{"compound": "Ca3Ga2P4", "space_group": "C2/c, no. 15", "system": "C substitutional on P (C_P), site 8f at 0.15 0.09 0.94", "method": "r²SCAN with HSE06 band edges", "unpaired electron number in the q = 0 state": 1, "unpaired electron number in the q = -1 state": 0.00}
{"compound": "Cu4SnP10", "space_group": "R3m, no. 160", "system": "Se substitutional on P (Se_P), site 9b at 0.16 0.84 0.83", "method": "HSE06 hybrid DFT", "trap level Et − Ev (+/0) [eV]": 1.03, "trap depth Ec − Et (+/0) [eV]": 0.01}
{"compound": "NaPr(SeO4)2", "space_group": "P-1, no. 2", "system": "Mg substitutional on Na (Mg_Na)", "method": "r²SCAN with HSE06 band edges", "remark": "4f levels left out", "trap level Et − Ev (+/-) [eV]": 3.54, "trap depth Ec − Et (+/-) [eV]": 2.24}
{"compound": "Cs3NpO2Cl4", "space_group": "C2/c, no. 15", "system": "(11-1) facet, Cs2Cl termination above 2 Cl", "method": "r²SCAN+rVV10", "ESS − EV (filled surface states) [eV]": 0.10, "half the trace of the surface stress tensor (tensile positive) [N/m]": 0.0}
{"compound": "MgZnSe2", "space_group": "P3m1", "system": "Zn vacancy, in the growth that favours it most", "method": "r²SCAN+rVV10 with HSE06 band edges", "formation energy at the VBM for charge state +3 [eV]": 1.35, "formation energy at the VBM for charge state +2 [eV]": 1.18, "formation energy at the VBM for charge state 0 [eV]": 2.45, "formation energy at the VBM for charge state -1 [eV]": 2.91, "formation energy at the VBM for charge state -2 [eV]": 4.43}
{"compound": "RuPS", "space_group": "P21/c, no. 14", "system": "(100) facet, S termination above Ru", "method": "r2SCAN meta-GGA", "half the trace of the surface stress tensor (tensile positive) [N/m]": 0.2}
{"compound": "Cu3Ga3SiSe8", "space_group": "P-4, no. 81", "system": "N substitutional on Se (N_Se), site 4h at 0.25 0.25 0.39", "method": "r²SCAN with HSE06 band edges", "remark": "further charges may be stable", "trap level Et − Ev (0/-) [eV]": 0.38, "trap depth Ec − Et (0/-) [eV]": 1.60}
{"compound": "Ti4P3", "space_group": "I-43d, no. 220", "system": "(110) facet, P termination above TiP and, on the other side, TiP termination above 2 Ti", "method": "r2SCAN meta-GGA", "average surface energy [J m-2]": 1.79, "average isotropic surface stress (positive = tensile) [N/m]": 1.2}
{"compound": "MgAuGa", "space_group": "P-62m, no. 189", "system": "neutral Au-site vacancy (V_Au), site 1a at 0 0 0, Au-rich", "method": "r2SCAN meta-GGA", "E_f [eV]": 1.48}
{"compound": "BaLa2ZnS5", "space_group": "I4/mcm, no. 140", "system": "H interstitial (H_i), in the growth that favours it most", "method": "r²SCAN with HSE06 band edges", "defect formation energy at mid-gap [eV]": 1.11}
{"compound": "Sr2Hf3O8", "space_group": "C2/m, no. 12", "system": "Li substitutional on Sr (Li_Sr)", "method": "r²SCAN with HSE06 band edges", "zero-phonon transition energy for electron capture by the q = 0 defect [eV]": 4.69, "lattice relaxation energy for electron capture by the 0 charge state [eV]": 1.38, "⟨ħω⟩ (e⁻ capture, initial q = 0) [meV]": 47, "lower-bound Huang-Rhys factor for capture of an electron by the defect with charge 0": 29.5, "classical ΔEb for nonradiative electron capture at charge 0 [eV]": 1.99, "PL peak position for radiative electron capture by the 0 charge state [eV]": 3.31}
{"compound": "GaN", "system": "Li substitutional on Ga (Li_Ga)", "method": "r²SCAN with HSE06 band edges", "remark": "further charges may be stable", "unpaired electron number in the q = 0 state": 2, "unpaired electron number in the q = -1 state": 1, "unpaired electron number in the q = -2 state": 0.00}
{"compound": "BiMg2O2(PO4)", "space_group": "Pnma, no. 62", "system": "F substitutional on O (F_O), site 8d at 0.0 0.5 0.83", "method": "r²SCAN with HSE06 band edges", "trap level Et − Ev (+/-) [eV]": 3.89, "trap depth Ec − Et (+/-) [eV]": 1.19}
{"compound": "SrS3", "space_group": "P-421m, no. 113", "system": "Sr-site vacancy (V_Sr)", "method": "r²SCAN with HSE06 band edges", "remark": "further charges may be stable", "unpaired electron number in the q = 0 state": 2, "unpaired electron number in the q = -1 state": 1, "unpaired electron number in the q = -2 state": 0.00}
{"compound": "Sc2AsS", "space_group": "R-3m, no. 166", "system": "(0001) facet, a half-occupied layer of S termination above Sc", "method": "r2SCAN meta-GGA", "surface relaxation Δz of the outer S atoms (relative to the slab center, outward positive) [angstrom]": -0.12}
{"compound": "Ca3Cr3(PO4)4", "space_group": "P-1, no. 2", "system": "(100) facet, Ca termination above O", "method": "r²SCAN+U", "surface energy per unit area [J m-2]": 0.71}